Calculated properties

crystal & symmetry & theory & result \\
\hline
Al$_2$Ge$_2$In & P-3m1 & r2SCAN meta-GGA & orbital-resolved DOS at E$_F$ for In 5s (eV⁻¹ per In atom) 0.30; orbital-resolved DOS at E$_F$ for In 5p (eV⁻¹ per In atom) 0.11; orbital-resolved DOS at E$_F$ for Al 3p (eV⁻¹ per Al atom) 0.16; orbital-resolved DOS at E$_F$ for Ge 4s (eV⁻¹ per Ge atom) 0.048; orbital-resolved DOS at E$_F$ for Ge 4p (eV⁻¹ per Ge atom) 0.38 \\
Ag$_3$Au$_6$Mn & P-1 & r2SCAN meta-GGA & orbital-resolved DOS at E$_F$ for Mn 3d (eV⁻¹ per Mn atom) 0.33; orbital-resolved DOS at E$_F$ for Ag 4d (eV⁻¹ per Ag atom) 0.046; orbital-resolved DOS at E$_F$ for Au 5d (eV⁻¹ per Au atom) 0.069 \\